Calculated properties

At the HSE06 level, tetragonal Ba4SrAu2O8 (No. 139) (remark: doubtful: the cell and its end members may not have kept one structure) shows an energy relative to the composition-weighted average of Ba5Au2O8 and Sr5Au2O8 in their I4/mmm forms of 32.91 meV/atom.